Calculated properties

a 5-atom Ta cluster on bare β-Si3N4(0001), lowest form found, unreacted with the surface / r²SCAN+rVV10 (remark: this method missed its lab check; an atom lies within the surface; the intact adatom is only metastable; rests on an intact structure that is metastable against reacting with the surface; the surface is metastable, as it has a lower form; the flat form isn't level) / ΔE for detaching one adatom to infinite separation on the surface -1.42 eV
a-In–Ga–Zn–O with cation ratio In:Ga:Zn = 3:2:1, O atom (neighbours Ga at 1.82 Å (which has 4 O), Ga at 1.83 Å (4 O), In at 2.11 Å (6 O)), melt-quench model no. 4, without defects, 1 eV smearing, energy calibration from the experimental ZnO peak position / r²SCAN with half a core hole (remark: such values missed their lab check; a learned potential made the glass) / O K-edge absorption threshold (taken at a cross-section of 0.25 Mb) 532.44 eV / center of gravity of the O K-edge absorption from 528 to 548 eV 539.49 eV / X-ray absorption peak energy Ep (O K edge, 1st of 4 peaks) 534.4 eV / photon energy of O K-edge absorption peak 2 of 4 537.8 eV / O K-edge photoabsorption peak location (no. 3 of 4) 541.1 eV / 4th peak energy in O K-XANES (of 4 peaks) 546.5 eV
amorphous In-Ga oxide (In:Ga = 1:5), Ga atom (bonded to 4 O; 2.73 Å from the defect) at an O vacancy holding one H (charge +1; as H on metal; the missing O was bonded to 1 In and 2 Ga; nearest metals Ga at 1.6 Å, In at 2.3 Å, Ga at 2.7 Å, Ga at 2.9 Å and Ga at 3.2 Å) / r2SCAN (remark: such values missed their lab check; a learned potential made the glass; includes a lasting rearrangement of the glass) / ⁷¹Ga quadrupole coupling constant (C_Q) 16.7 MHz / electric field gradient asymmetry parameter 0.42
tetragonal hafnium silicate [I4_1/amd], Sb interstitial migration, path: the lowest for long-range travel along one line, charge -1 / r2SCAN (remark: a rival form or path lies close; not checked against measurements) / activation energy for migration under hydrostatic strain, volume change -1.5% 0.598 eV / activation energy for migration under hydrostatic strain, volume change +1.5% 0.593 eV / migration energy at +2% biaxial strain in the (001) plane 0.223 eV / lowest migration barrier over all orientations with uniaxial stress along [100] giving -1% strain 0.858 eV / lowest migration barrier over all orientations with uniaxial stress along [100] giving +1% strain 0.730 eV
bare Pt(111), ordered monolayer of the carboxylic acid C12H24O2 (R-COOH → RCOO* + ½ H2, R = undecyl) / r²SCAN+rVV10 on rev-vdW-DF2 geometries (remark: this kind of calculation missed its lab check) / packing density with the lowest energy per molecule among 3.75, 4.28 and 5 5.00 molecules/nm²
cubic gallium arsenide [F-43m], substitutional Si on the Ga site at the As core of the vacancy Frank partial, Burgers vector b = 1/3⟨111⟩, dislocation line ∥ ⟨110⟩, stacking fault plane (111), most stable core found, defect spacing along the line 16.0 Å / HSE06 on r²SCAN geometries (remark: the same calculation in r2SCAN missed its lab check in Si; includes the potential of a charged line, which depends on the cell) / dislocation binding energy of the defect with charge +1, positive if attractive 0.43 eV
m-Hf0.5Zr0.5O2 (space group P21/c) with substitutional Y at 3.12% of cation sites and F at 1.56% of anion sites, relaxed lattice parameters and positions (zero stress), one Zr16Hf15YO63F SQS, no configurational averaging / HSE06 (remark: not checked against measurements) / calculated band gap (counting any defect levels) 5.5 eV
hexagonal tantalum diboride [P6/mmm], K diffusion via vacancies, on the Ta sublattice, in a pair with one Ta vacancy / r2SCAN (remark: not checked against measurements; the ideal crystal is unstable in this method) / vacancy–solute binding energy, positive for attraction 0.00 eV
initially bare TiN(100), then modified (added O: 8.4 per nm²), recoil ejection of N from the surface, kick along the outward normal to the N atom, which has 3 N-Ti bonds to the surface and lies 2.26 Å below the highest atom, 0.71 nm² cell at 0 K, one trajectory after a recoil of 10.14 eV / r²SCAN molecular dynamics / increase in potential energy at t = 93.38 fs 8.90 eV / increase in potential energy at t = 118.64 fs 8.21 eV / increase in potential energy at t = 138.29 fs 8.26 eV / increase in potential energy at t = 157.94 fs 8.29 eV
amorphous In-Ga oxide (In:Ga = 2:1), In atom (bonded to 5 O; to 6 O without the defect; 3.73 Å from the defect) at an O vacancy (charge +2; the missing O was bonded to 2 In and 1 Ga; nearest metals Ga at 2.0 Å, In at 2.3 Å, In at 2.6 Å, Ga at 2.9 Å and Ga at 3.7 Å) / r2SCAN (remark: such values missed their lab check, which had only other elements; a learned potential made the glass) / ¹¹⁵In NQCC (C_Q) 287 MHz / electric field gradient asymmetry parameter 0.61
gas-phase dissociative electron attachment e⁻ + ZrF4(NCMe) → ZrF4⁻ + MeCN, NCMe: acetonitrile / CCSD(T)//ωB97X-D3(BJ) (remark: not checked against measurements) / thermochemical threshold at 0 K 0.22 eV
Mo(110)/wz-Al0.67Sc0.33N(0001)/Mo(110) heterostructure under short-circuit conditions, 8 cation planes thick, ordered alloy with zigzag chains of the rarer cation, bcc Mo strained to fit the film, abrupt single-domain model, with 1/3 N added for each outermost cation at its top interface / RPBE on r²SCAN+rVV10 geometries (remark: not checked against measurements; an electrode reconstructed) / ferroelectric modulation of the two-interface mean electron barrier (P↑ minus P↓) 0.01 eV / [E(P↑) − E(P↓)]/A -0.77 J/m2
argutite (germania), vacant Ge site, total magnetic moment 1 μB for q = -3 and 0 μB for q = -4 / HISS + one-dimensional multiphonon theory with HSE06 coupling (remark: from an extrapolated curve; other routes probably dominate; such values missed their lab check badly, and real capture can be far faster) / direct non-radiative multiphonon capture cross-section for holes at 300 K, defect initially in charge state -4 2.1e-15 cm²
an O vacancy near the interface of Al2O3 on In0.5Ga0.5As(110), 0.8 Å into the amorphous Al2O3 from interface 2, the lower (110) face of In0.5Ga0.5As against Al2O3, at a site bonded to 2 Al + 1 Ga / HSE06 (remark: one site in one model; this method missed its lab check) / isotropic 27Al hyperfine parameter at the most spin-polarized atom in charge state -1 703.1 MHz
bare rutile SnO2(110), ordered monolayer of the carboxylic acid C12H22O2 (R-COOH → RCOO* + H*, R = undec-10-enyl, H* on a surface anion), Γ = 4.66 molecules nm⁻², 2/cell / rev-vdW-DF2 (remark: not checked against measurements; sensitive to the slab's thickness; not every molecule is bonded to the surface; protons moved, so the layer isn't quite the equation's product) / monolayer formation energy per molecule from the uncoated substrate and the vapor (negative values favorable) -2.59 eV / grafting energy per unit area from the vapour onto the ungrafted surface (negative = favourable) -12.1 eV/nm²
cyclo[CCHCHCHCH] adsorbed on Si-terminated PtSi(011) (axes b < a < c) precovered with 12.7 Pt per nm², slab area 1.58 × 10⁻¹⁴ cm² per cell / rev-vdW-DF2 (remark: the surface itself rearranges; the layer rearranges into a lower form than its reference; an adsorbed state may be short-lived; the layer is metastable) / minimum bond length from adsorbed-species carbon to surface platinum 2.07 Å / longest C-C bond length in the adsorbate 1.49 Å / r_max(C–H), adsorbate-internal bonds 1.10 Å
bare rhodium (111) substrate, band of the symmetric C-H stretch of CH2 bonded to C and Zn (mixed with the antisymmetric C-H stretch of CH3 bonded to C; one mode per cell) at the reacting site after the step ZnEt2 → ZnEt* + Et*, computational cell 1.0 nm² in area / rev-vdW-DF2 (remark: such values missed their lab check in r2SCAN+rVV10; the product may have lower forms) / harmonic frequency ω 2939 cm^-1
orthorhombic rhodium silicide [Pnma], He bound to the Si vacancy, He adjacent to 4 Rh / PBEsol on rescaled r²SCAN geometries (remark: not checked against measurements) / interstitial He–vacancy binding energy without zero-point correction (positive = attractive) 2.25 eV / trapping energy of interstitial helium at the vacancy (positive if trapping is favourable, including r2SCAN zero-point energy) 2.31 eV
O vacancy near the a-HfO2/monolayer-WS2 interface, HfO2 (amorphous), 4.3 Å in from interface 2, site with hafnium coordination 4, μe at the valence band top of WS2 (monolayer), energy referred to O2 molecules / HSE06+D3(BJ) (remark: one site in one model; not checked against measurements) / E^f (q = +1) 3.21 eV / E^f (q = 0) 5.78 eV
monoclinic Al7BN8 [Cm], substitutional Ir impurity at the B site, ordered phase of the alloy / G0W0 from r²SCAN + r²SCAN relaxation energies (remark: spin-orbit coupling matters here, and is left out; less sure for a partly filled d or f shell; the host's gap may be too narrow; not converged with the cell's size; not checked against measurements) / (+/2+) level relative to the valence band maximum 1.48 eV
alpha-quartz silica [P3_221], substitutional Zr impurity at the Si site paired with the Li interstitial, total magnetic moment 0 μB for q = +1 and 1 μB for q = 0 / HISS / mass-weighted structural difference ΔQ = (Σ mi ΔR_i²)^½ between charge states +1 and 0 2.97 amu^½ Å / largest atomic displacement between the +1 and 0 charge states 0.25 Å
p(2×2)-O on Ru(0001) at a quarter monolayer in hcp hollows, band of the antisymmetric deformation of CH3 bonded to C (the higher in wavenumber of 2 such; 3 modes per cell) at the reacting site after the step ZnEt2 → ZnEt* + Et*, computational cell 1.0 nm² in area / r²SCAN+rVV10 (remark: such values missed their lab check in r2SCAN+rVV10; the product may have lower forms) / harmonic band position averaged over modes with intensities as weights 1483 cm^-1 / harmonic wavenumber after deuteration (H → D) 1068 cm^-1
glassy In2O3, O atom (bonded to 4 In; 3.50 Å from the defect) at an O vacancy with one H 3.8 Å away (charge -1; as H on metal; the missing O was bonded to 3 In; the metals nearest to the vacant site are In at 1.8 Å, In at 1.9 Å, In at 2.2 Å, In at 3.5 Å and In at 3.5 Å) / LAK on r²SCAN geometries (remark: such values missed their lab check; a learned potential made the glass; it may ionize in a larger cell; metals trap two of the electrons, and in HSE06 such forms are almost never as stable as charge +1) / ¹⁷O quadrupole coupling constant (C_Q) -1.91 MHz
atomic Al adsorbed on Al/Sc-terminated Al3Sc(111) precovered with 15.3 Al per nm², slab area 2.03 × 10⁻¹⁴ cm² per cell / rev-vdW-DF2 (remark: an adsorbed state may be short-lived) / shortest Al(adsorbate)–Al(surface) bond length 2.60 Å